When Nb6V4CrFe in C2/m is calculated with LDA (remark: doubtful: it includes the strain energy of another functional's geometry), the excess enthalpy over a mechanical mixture of Cmmm Nb3V2Cr and Cmmm Nb3V2Fe is -2.479 meV per atom.